First-principles data

Within PBEsol+DMFT, Hf2NiP (#11) is found to have a maximum long-time d-shell magnetic moment in the paramagnetic phase of 0.041 μ_B, a maximum instantaneous local moment of a d shell of 1.050 μ_B and a quasi-particle mass in units of the bare band mass of 1.069.

Within DFT-r2SCAN, CsHO (#36) is found to have a shear modulus (VRH average) of 10.94 GPa, a Hill-averaged Young's modulus of 28.08 GPa, a ν (Hill average) of 0.283, a longitudinal sound velocity v_l (polycrystalline) of 2.844 km/s, an isotropic aggregate V_S of 1.564 km/s and a Debye temperature Θ_D from the average sound velocity of 196.1 K.

The Cu_Ag defect (next to 10 Ag and 2 Sn) in Ag8Sn (#139) (substitution level 1/24) was studied in r²SCAN+SOC, where its electronic density of states near the Fermi level (within about 0.4 eV) equals 0.264 states/eV per atom.

RuNi8 (#139) was studied in PBEsol+DMFT, where its maximum long-time d-shell magnetic moment in the paramagnetic phase equals 0.484 μ_B and its maximum instantaneous local moment of a d shell equals 1.595 μ_B.

an ordered K1.5Na1.5Bi(11-20) slab (#156) (film thickness 14.1 Å) was studied in DFT (LDA) (remark: doubtful: the gap is so narrow that the bands may be crossed or inverted), where its calculated band gap equals 0.04 eV.

Within DFT-PBEsol, a neutral Sn-on-Ag antisite (next to 10 Ag and 2 Sn) in Ag7Sn (Fm-3m) (32-atom cell, Sn-rich) is found to have an E_f of 0.28 eV.

The (100) surface of Sr4CaS5 (I4/mmm) (4.2 Å film) was studied in DFT-HSE06, where its VBM depth below vacuum equals 5.30 eV.

a Mg2Ir3Sb(10-10) slab (#164) (film thickness 7.7 Å) was studied in DFT-r2SCAN, where its average nearest-neighbor distance ⟨d_NN⟩ equals 2.592 Å, its slab thickness d between the centres of the outermost atoms equals 6.558 Å and its shortest interatomic distance d_min equals 2.520 Å.

Within DFT-HSE06, Hf2ZrTaSi2 (#42) is found to have an electronic density of states near the Fermi level (within about 0.4 eV) of 0.334 states/eV per atom.

uranium(V,VI) oxide (U3O8) (#162) was studied in DFT-r2SCAN, where its E_f equals -3.27 eV per atom. As measured, U3O8 (Amm2) has a formation enthalpy of -3536 kJ/mol (298 K, combustion calorimetry).

a Co3Cu(11-20) slab (#166) (film thickness 3.7 Å) was studied in DFT-r2SCAN, where its electronic density of states near the Fermi level (within about 0.2 eV) equals 0.698 states/eV per atom and its maximum site-projected spin moment equals 2.102 μ_B.

Within PET-MAD-S 1.6 (machine-learned potential), SnGe4Se4Te (#160) is found to have an elastic modulus C44 of 30.88 GPa, a ν (Hill average) of 0.212, a longitudinal sound velocity v_l (polycrystalline) of 3.184 km/s, an isotropic aggregate V_S of 1.925 km/s and a Debye temperature Θ_D from the average sound velocity of 215.0 K.

The Si_N defect in KNCO (#160) (substitution level 1/16) was studied in BEEF-vdW, where its net spin magnetisation per cell equals 1 μ_B and its maximum site-projected spin moment equals 0.183 μ_B.

The Se_Sb defect in SrCdSbBr (#166) (substitution level 1/8) was studied in vdW-DF2 (remark: doubtful: the moment doesn't fit the electron count, so bands are partly filled on this k-mesh), where its calculated HOMO-LUMO energy gap ΔE_HL equals 0.000 eV.

a W5As4(110) slab (#87) (film thickness 13.6 Å) was studied in DFT-PBEsol, where its workfunction equals 4.20 eV.

The (010) surface of Zn5S3Se2 (Imm2) (9.7 Å film) was studied in DFT-HSE06, where its calculated band gap equals 3.09 eV.

Within DFT-r2SCAN, the neutral V_Pd defect (site 1 of 5) in CrPd12Bi3 (#123) (supercell of 32 atoms) is found to have an electronic density of states near the Fermi level (within about 0.4 eV) of 0.572 states/eV per atom, an electron spin polarization in an energy window around E_F of 28.67 %, a net spin magnetisation per cell of 8.309 μ_B and a maximum site-projected spin moment of 3.601 μ_B.

Within DFT-r2SCAN, Ba4MnNi3As4N2 (#1) (remark: doubtful: the cell and its end members may not have kept one structure) is found to have an energy relative to the composition-weighted average of Ba2Ni2As2N and Ba2Mn2As2N in their C2/m forms of -73.46 meV/atom.

a PdNi2B(001) slab (#63) (film thickness 10.0 Å) was studied in DFT-PBEsol, where its calculated band gap equals 0.00 eV.

Within HISS+SOC, the (10-10) surface plane of yttrium selenide fluoride (YSeF) (#194) (film thickness 7.0 Å) is found to have a calculated band gap of 3.78 eV.

BaAuO2 (#12) was studied in r²SCAN+D3(BJ)-ATM, where its cell volume per atom equals 23.0 Å3/atom.

The Si_Ga defect in Sc2ZnGa (#123) (substitution level 1/8) was studied in DFT-r2SCAN, where its substitutional energy equals 0.05 eV.

The neutral V_Hf defect in HfNbZn2 (#123) (32-atom supercell, referenced to the pure elements) was studied in DFT-HSE06 (remark: doubtful: it includes the strain energy of another functional's geometry), where its E_f equals 2.88 eV.

Sn3Ge3SeS3Te2 (#8) was studied in PET-OMat-S (machine-learned potential), where its shear modulus (VRH average) equals 14.71 GPa, its Hill-averaged Young's modulus equals 37.60 GPa, its highest phonon frequency at q = 0 for the cell used in the calculation equals 223.2 cm⁻¹, its energy relative to the composition-weighted average of Sn3Ge3Se4Te2 and Sn3Ge3S4Te2 in their Cm forms equals -0.206 meV/atom, its ν (Hill average) equals 0.278 and its longitudinal sound velocity v_l (polycrystalline) equals 3.027 km/s.

Ba3La3AsP2Se3 (#8) was studied in MACE-MPA-0 (machine-learned potential), where its shear modulus (VRH average) equals 30.50 GPa, its Hill-averaged Young's modulus equals 76.46 GPa, its highest phonon frequency at q = 0 for the cell used in the calculation equals 210.3 cm⁻¹, its energy relative to the composition-weighted average of BaLaPSe and BaLaAsSe in their R3m forms equals -0.123 meV/atom, its ν (Hill average) equals 0.253 and its longitudinal sound velocity v_l (polycrystalline) equals 4.256 km/s.

The Ga_Sn defect (next to 3 S) in ordered SnS0.5Se0.5 (#160) (substitution level 1/14) was studied in r²SCAN+rVV10 (remark: doubtful: it includes the strain energy of another functional's geometry), where its substitutional energy equals 0.18 eV.

Within DFT-PBEsol, a neutral O vacancy (next to 3 Fe and 1 Zr) in Fe2ZrO5 (Cmcm) (48-atom cell) (remark: doubtful: the moment doesn't fit the electron count, so bands are partly filled on this k-mesh) is found to have a net spin magnetisation per cell of 0.767 μ_B and a maximum site-projected spin moment of 3.700 μ_B.

Ga substituting for Ge in GeSi4C4Sn (I-4) (1 in 4) was studied in PBEsol+D3(BJ) (remark: doubtful: the moment doesn't fit the electron count, so bands are partly filled on this k-mesh), where its net spin magnetisation per cell equals 0.816 μ_B and its maximum site-projected spin moment equals 0.085 μ_B.

Within DFT-r2SCAN, the Mn_Ir defect (site 1 of 2) in TaIr (#51) (substitution level 1/12) is found to have an electronic density of states near the Fermi level (within about 0.4 eV) of 0.768 states/eV per atom.

The Re_Bi defect in alpha-bismuth triselenide (substitution level 1/14) was studied in DFT (LDA) (remark: doubtful: the moment doesn't fit the electron count, so bands are partly filled on this k-mesh), where its net spin magnetisation per cell equals 2.18 μ_B and its maximum site-projected spin moment equals 1.485 μ_B.

a Cd2GeSe4(101) slab (#121) (film thickness 15.7 Å) was studied in HISS, where its electron affinity equals 4.02 eV.

Within DFT-PBEsol, a Ta5W4Pd(101) slab (#123) (film thickness 12.7 Å) is found to have a γ_surf of 3.41 J m-2.